Calculated properties

compound; symmetry; system; method; remark; substitutional energy [eV]
ZrPt6Sn; P4/mmm, tetragonal; antimony substitutional on tin, 1 of 4 replaced; hybrid DFT (HSE06); -; 0.99
Mg3Pd4Al2; P-3m1; Cd substituting for Pd (8-fold site), 1 in 16; PET-OMat-S (machine-learned potential); -; 1.87
RuIr3Si2; Pmc21; Fe substituting for Ir (next to 6 Ir, 2 Ru and 5 Si), 1 in 12; DFT (r2SCAN); -; 0.52
bcc tantalum; -; substitutional magnesium atom, 1 of 32 replaced; BEEF-vdW; -; 1.21
MgPd7As2Te2; I4/mmm, tetragonal; phosphorus substitutional on arsenic, 1 of 4 replaced; DFT (PBEsol); -; -0.39
Nb3Te; Pm-3n; Br substituting for Te, 1 in 16; r2SCAN+SOC; doubtful: it includes the strain energy of another functional's geometry; 2.52
niobium oxytriiodide; C2, monoclinic; molybdenum substitutional on niobium, 1 of 6 replaced; hybrid DFT (HSE06); doubtful: it includes the strain energy of another functional's geometry; 2.20
CaHf4S8; R-3m, rhombohedral; zirconium substitutional on hafnium (site 1 of 2), 1 of 8 replaced; DFT (PBEsol); -; -0.14
AgCd2GaSe4; I-42m, tetragonal; germanium substitutional on gallium, 1 of 5 replaced; DFT (PBEsol); doubtful; 1.41
Ta7NbC8; P2/m, monoclinic; boron substitutional on carbon (site 4 of 4), 1 of 16 replaced; SG4; doubtful: it includes the strain energy of another functional's geometry; 0.03
calcium iridate; P6_322, hexagonal; rhodium substitutional on iridium, 1 of 6 replaced; DFT (PBEsol); -; -0.42
ScIn4GaN6; P3, trigonal; aluminum substitutional on indium (site 1 of 2), 1 of 12 replaced; r2SCAN+SOC; doubtful: it includes the strain energy of another functional's geometry; -2.90
GaAl2PSb2; P1, triclinic; selenium substitutional on antimony (site 2 of 4), 1 of 8 replaced; DFT (PBEsol); doubtful; -0.61
Ag4Cl3Br; I-42m, tetragonal; sulfur substitutional on chlorine (site 2 of 2), 1 of 12 replaced; DFT (PBEsol); -; 1.23
Ca2Ir3O8; R-3m, rhombohedral; silver substitutional on calcium, 1 of 4 replaced; DFT (PBEsol); -; 6.55
Ba5GaSi2; Fmmm, orthorhombic; lanthanum substitutional on barium (13-fold site), 1 of 20 replaced; r2SCAN+SOC; doubtful: it includes the strain energy of another functional's geometry; -0.23